Relaxed structures from a DFT study of the reaction Si-CH3 + H2S → Si-SH + CH4 of one molecule with one Si-CH3 bond in porous organosilicate glass (SiCOH) with two methyl groups to three Si (modelled as Si27C18O45H54)

They can include metastable forms, forms that only their symmetry keeps from distorting, and reference structures, such as a clean host or a free molecule. Many lattices were held, and may come from another functional. Learned potentials proposed many of the starting structures, and made any amorphous part.

A cell of the film after the reaction, with the volatile product taken out (17 C, 52 H, 45 O, 1 S and 27 Si atoms), relaxed in r2SCAN+rVV10:
142
Lattice="13.1147 -0.3886 -0.0922 -0.3884 13.3201 0.3641 -0.1153 0.3827 12.5071" pbc="T T T"
O 2.978 0.899 0.14
C 10.39 10.236 0.307
H 11.328 9.679 0.396
Si 10.69 12.052 0.407
O 0.631 4.944 0.638
Si 1.9 10.943 0.663
Si 7.825 12.941 0.944
H 11.32 2.685 1.001
O 7.932 1.142 1.103
Si 2.07 5.528 1.118
H 9.723 9.909 1.112
O 1.516 9.505 1.263
Si 2.979 0.247 1.609
H 3.241 3.458 1.703
O 2.345 11.964 1.842
O 11.413 12.431 1.822
O 1.758 6.933 1.855
S 7.096 3.866 1.951
C 2.941 4.364 2.24
H 4.323 8.589 2.242
O 7.816 11.938 2.228
O 4.416 0.499 2.289
Si 1.901 8.429 2.421
O 1.836 0.943 2.513
Si 7.748 1.929 2.499
H 6.598 9.152 2.453
H 3.85 4.814 2.652
H 2.288 4.062 3.066
C 3.601 8.739 3.052
H 7.023 4.287 3.225
O 12.498 10.453 3.168
O 9.135 1.962 3.323
Si 11.689 11.854 3.3
H 8.078 9.105 3.423
C 7.048 9.479 3.394
H 3.719 9.764 3.42
Si 5.427 0.138 3.494
O 6.665 1.178 3.453
Si 7.078 11.309 3.538
O 0.778 8.6 3.588
O 5.574 11.942 3.643
Si 1.084 0.979 3.94
H 3.862 8.051 3.863
H 11.095 6.189 4.004
O 10.317 11.578 4.094
H 6.495 9.018 4.216
O 12.542 12.914 4.169
O 0.549 2.467 4.282
Si 0.076 9.847 4.333
Si 9.724 1.871 4.842
O 11.15 2.635 4.828
H 9.685 6.908 4.808
O 4.712 0.288 4.925
O 7.862 11.761 4.89
H 2.603 6.059 4.976
C 10.643 6.406 4.977
O 2.088 0.53 5.115
O 1.196 10.7 5.137
O 12.076 8.868 5.247
O 9.972 0.321 5.251
Si 12.675 2.63 5.377
Si 9.396 12.051 5.353
H 10.451 5.447 5.468
O -0.054 4.567 5.746
H 8.404 3.716 5.792
Si 3.436 0.127 5.916
H 2.897 4.617 5.949
H 7.592 2.156 6.02
C 8.563 2.66 6.036
C 2.537 5.651 5.991
Si 11.761 7.454 5.991
H 2.274 8.301 6.275
O 0.079 7.109 6.371
Si 0.792 5.663 6.582
H 3.209 6.218 6.64
H 3.795 9.158 6.571
Si 1.862 10.667 6.621
H 12.621 0.567 6.74
O 2.922 11.891 6.731
H 9.685 10.057 6.759
C 12.846 1.625 6.915
C 2.749 9.072 6.884
C 9.823 11.135 6.884
H 8.955 2.61 7.057
H 10.873 11.301 7.149
H 3.671 2.242 7.157
C 3.665 1.176 7.404
H 0.747 2.078 7.41
O 11.066 7.823 7.413
H 12.164 1.99 7.691
O 0.637 10.892 7.674
H 9.204 11.472 7.722
H 4.616 0.941 7.895
H 2.718 8.736 7.925
H 2.861 0.997 8.125
O 0.738 5.299 8.171
H 4.59 10.061 8.859
Si 11.395 7.858 9.006
H 4.551 7.144 9.057
Si 0.334 10.668 9.245
O 12.155 6.479 9.4
O 12.369 9.109 9.351
H 4.26 5.462 9.519
H 2.469 3.449 9.595
Si 0.363 5.954 9.606
H 4.528 11.684 9.554
H 9.17 7.147 9.721
H 9.292 8.913 9.673
C 4.555 10.617 9.8
C 4.411 6.471 9.911
C 9.824 7.996 9.943
O -0.262 12.038 9.873
H 3.859 2.432 10.03
O 1.72 10.287 9.971
O 1.594 6.878 10.108
H 5.483 10.419 10.344
C 3.026 3.016 10.432
H 5.338 6.475 10.493
O 1.214 0.822 10.624
O 0.066 4.736 10.612
Si 3.097 10.142 10.812
Si 2.988 7.037 10.936
H 6.819 0.223 11.009
H 3.444 3.833 11.031
H 10.007 8.011 11.021
O 3.2 8.604 11.319
Si -0.135 12.869 11.254
Si 1.945 1.991 11.5
O 11.522 12.943 11.685
H 10.865 2.671 11.819
H 6.628 11.847 11.834
H 9.809 10.355 11.859
Si -0.099 4.201 12.147
O 3.006 11.128 12.114
C 6.431 12.851 12.221
O 0.81 2.857 12.261
O 2.892 6.182 12.312
H 10.643 4.333 12.404
O 0.492 11.916 12.407
C 11.273 3.442 12.48
H 5.427 12.85 12.659
O 9.188 13.271 12.786

A cell of the film after the reaction, with the volatile product taken out (17 C, 52 H, 45 O, 1 S and 27 Si atoms), relaxed in r2SCAN+rVV10:
142
Lattice="13.1147 -0.3886 -0.0922 -0.3884 13.3201 0.3641 -0.1153 0.3827 12.5071" pbc="T T T"
O 2.97 0.969 0.091
C 10.397 10.313 0.232
H 11.332 9.745 0.293
Si 10.72 12.124 0.314
O 0.556 4.999 0.522
Si 8.28 -0.188 0.576
Si 1.884 11.006 0.609
H 11.236 2.743 0.808
Si 1.977 5.584 1.052
H 9.752 9.998 1.059
O 1.475 9.575 1.206
O 8.249 1.259 1.324
H 5.709 3.129 1.254
Si 2.965 0.308 1.558
H 3.046 3.488 1.712
O 11.497 12.504 1.701
O 1.635 6.995 1.761
O 2.31 12.031 1.793
S 6.651 3.836 1.905
H 4.29 8.518 2.052
O 7.738 11.956 2.054
O 4.42 0.548 2.216
C 2.792 4.425 2.219
H 6.564 9.168 2.233
Si 1.872 8.475 2.337
O 1.842 1.019 2.474
Si 7.65 2.093 2.57
H 3.715 4.845 2.632
C 3.61 8.708 2.889
H 2.117 4.173 3.043
O 12.545 10.526 3.089
H 8.052 9.107 3.188
C 7.019 9.473 3.178
H 3.791 9.73 3.242
Si 11.72 11.918 3.186
Si 5.404 0.112 3.425
O 6.663 1.123 3.425
Si 7.038 11.297 3.368
O 8.832 2.595 3.54
O 5.53 11.917 3.531
O 0.813 8.675 3.555
H 3.875 8.017 3.697
Si 1.062 1.055 3.888
O 10.31 11.627 3.908
H 11.021 6.265 4.038
H 6.479 8.982 3.993
O 12.529 12.98 4.098
O 0.51 2.54 4.212
Si 0.097 9.927 4.276
O 7.849 11.718 4.716
O 4.657 0.222 4.841
O 9.828 0.467 4.786
Si 9.659 2.074 4.848
O 11.121 2.761 4.756
H 2.584 6.19 4.845
H 9.646 7.013 4.876
C 10.607 6.509 5.022
O 2.055 0.621 5.077
O 1.205 10.782 5.096
Si 9.359 12.17 5.115
O 12.075 8.957 5.17
Si 12.648 2.741 5.298
H 10.426 5.562 5.539
O -0.049 4.672 5.644
H 2.894 4.724 5.774
Si 3.402 0.194 5.869
C 2.54 5.758 5.851
Si 11.77 7.57 5.967
H 2.355 8.378 6.21
O 0.088 7.21 6.315
H 7.776 2.1 6.404
C 8.77 2.56 6.385
H 8.64 3.645 6.443
H 3.848 9.304 6.438
Si 0.809 5.762 6.48
H 3.231 6.306 6.496
Si 1.85 10.718 6.589
H 12.53 0.697 6.688
H 9.8 10.36 6.708
C 9.86 11.453 6.73
C 12.803 1.747 6.847
C 2.823 9.169 6.799
O 2.823 12.001 6.788
H 3.771 2.365 6.979
H 10.898 11.713 6.966
C 3.711 1.317 7.287
H 0.715 2.156 7.32
H 9.312 2.233 7.278
O 11.133 7.99 7.403
H 9.224 11.819 7.542
H 12.157 2.152 7.634
O 0.594 10.812 7.625
H 4.652 1.058 7.785
H 2.856 8.834 7.84
H 2.906 1.22 8.024
O 0.792 5.37 8.064
H 4.71 10.037 8.916
Si 11.436 7.916 8.998
H 4.616 7.207 9.089
Si 0.359 10.69 9.217
O 12.188 6.511 9.308
O 12.409 9.14 9.443
H 2.509 3.517 9.544
H 4.321 5.522 9.533
Si 0.403 5.996 9.507
H 4.601 11.685 9.541
H 9.218 7.142 9.678
H 9.311 8.911 9.681
C 4.625 10.63 9.831
O -0.217 12.096 9.782
C 4.45 6.531 9.935
C 9.857 7.995 9.928
O 1.781 10.364 9.901
H 3.888 2.498 10.008
O 1.624 6.917 10.037
C 3.047 3.082 10.392
H 5.527 10.459 10.428
O 1.236 0.884 10.546
O 0.106 4.755 10.487
H 5.356 6.539 10.549
Si 3.123 10.189 10.792
Si 2.989 7.083 10.911
H 3.45 3.899 11.001
H 10.033 7.982 11.008
H 6.916 0.912 11.101
Si -0.117 12.931 11.162
O 3.175 8.65 11.309
Si 1.946 2.053 11.437
H 10.855 2.693 11.623
O 11.531 13.004 11.569
H 6.435 12.475 11.668
H 9.782 10.433 11.801
Si -0.124 4.24 12.02
O 3.011 11.181 12.087
O 0.793 2.906 12.187
H 10.605 4.366 12.163
C 6.424 13.43 12.203
H 5.832 0.212 12.316
C 11.234 3.479 12.284
O 2.854 6.221 12.282
O 0.496 11.984 12.325
O 9.223 13.355 12.731

A cell of the film after the gas was taken out (18 C, 54 H, 45 O and 27 Si atoms), relaxed in r2SCAN+rVV10:
144
Lattice="13.1147 -0.3886 -0.0922 -0.3884 13.3201 0.3641 -0.1153 0.3827 12.5071" pbc="T T T"
C 11.529 3.221 0.046
O 3.113 1.022 0.196
C 10.506 10.351 0.39
O 9.453 13.017 0.353
H 11.44 9.784 0.463
Si 10.829 12.164 0.468
O 0.8 5.06 0.688
Si 2.04 11.05 0.708
Si 7.973 13.062 1.021
O 8.046 1.267 1.129
H 11.456 2.872 1.082
Si 2.237 5.645 1.17
H 9.856 10.04 1.216
O 1.67 9.611 1.314
H 7.998 4.339 1.508
H 6.323 3.762 1.57
Si 3.13 0.356 1.66
H 3.394 3.564 1.744
O 1.924 7.044 1.917
O 2.481 12.077 1.884
O 11.581 12.545 1.867
C 7.269 3.801 2.12
O 4.579 0.596 2.318
C 3.109 4.473 2.285
H 4.482 8.701 2.309
O 7.989 12.089 2.329
Si 7.865 2.107 2.507
Si 2.058 8.543 2.478
H 6.763 9.306 2.512
O 2.007 1.058 2.583
H 4.02 4.92 2.697
H 7.104 4.375 3.038
H 2.459 4.173 3.113
C 3.755 8.858 3.113
O 12.653 10.565 3.22
O 9.281 2.141 3.302
Si 11.848 11.969 3.348
Si 5.586 0.277 3.542
O 6.804 1.331 3.481
H 8.229 9.234 3.502
C 7.203 9.618 3.462
H 3.874 9.885 3.475
O 0.931 8.712 3.64
Si 7.245 11.447 3.627
O 5.741 12.078 3.737
H 4.01 8.175 3.93
Si 1.238 1.097 4
H 11.304 6.317 4.023
O 10.474 11.696 4.14
O 0.7 2.588 4.325
H 6.634 9.153 4.272
O -0.414 13.417 4.31
Si 0.236 9.964 4.385
Si 9.869 2.039 4.816
O 11.3 2.802 4.813
H 9.872 7.024 4.801
O 4.848 0.452 4.96
H 2.761 6.167 5.034
C 10.828 6.523 4.987
O 8.033 11.872 4.987
O 10.128 0.489 5.224
O 2.225 0.655 5.192
O 1.364 10.818 5.176
O 12.243 8.989 5.31
Si 12.808 2.757 5.402
Si 9.572 12.208 5.4
H 10.629 5.559 5.464
H 8.549 3.876 5.782
O 0.106 4.681 5.803
Si 3.591 0.257 5.966
H 7.745 2.313 6.012
C 8.715 2.82 6.023
H 3.06 4.732 6.016
Si 11.921 7.565 6.032
C 2.696 5.765 6.051
H 2.432 8.421 6.329
O 0.238 7.224 6.429
Si 0.95 5.776 6.639
H 3.959 9.274 6.61
H 12.713 0.674 6.734
H 3.365 6.339 6.697
Si 2.034 10.792 6.659
O 3.1 12.012 6.758
C 12.928 1.73 6.931
C 2.914 9.195 6.929
H 9.944 10.277 6.871
H 9.115 2.767 7.041
C 10.061 11.361 6.954
H 3.821 2.356 7.235
H 11.115 11.559 7.178
O 11.202 7.913 7.449
C 3.821 1.287 7.467
H 0.815 2.179 7.462
H 12.219 2.081 7.689
O 0.812 11.03 7.714
H 9.464 11.715 7.801
H 4.775 1.051 7.952
H 2.888 8.867 7.973
H 3.019 1.094 8.188
O 0.895 5.417 8.23
H 4.75 10.185 8.908
Si 11.543 7.971 9.038
H 4.687 7.247 9.089
Si 0.489 10.786 9.277
O 12.305 6.598 9.449
O 12.52 9.226 9.356
H 2.58 3.553 9.643
H 4.39 5.568 9.56
H 4.64 11.816 9.576
Si 0.511 6.072 9.662
H 9.455 9.047 9.722
H 9.316 7.281 9.769
C 4.695 10.755 9.84
C 4.551 6.578 9.946
O -0.113 12.147 9.915
C 9.98 8.123 9.987
O 1.863 10.389 10.016
H 3.98 2.552 10.086
O 1.737 6.997 10.175
H 5.625 10.592 10.392
C 3.141 3.131 10.483
H 5.485 6.579 10.519
O 1.345 0.925 10.687
O 0.208 4.855 10.668
Si 3.244 10.261 10.853
Si 3.142 7.155 10.984
H 6.969 0.219 11.07
H 3.55 3.957 11.076
H 10.174 8.135 11.063
Si -0.001 12.967 11.304
O 3.365 8.722 11.359
Si 2.07 2.101 11.557
O 11.652 13.032 11.728
H 10.986 2.828 11.91
H 9.897 10.466 11.957
H 6.813 11.872 11.979
Si 0.045 4.324 12.204
O 3.144 11.243 12.156
O 0.93 2.964 12.317
C 6.593 12.89 12.315
O 3.062 6.306 12.366
H 10.805 4.508 12.457
O 0.625 12.01 12.453
H 5.587 12.89 12.749
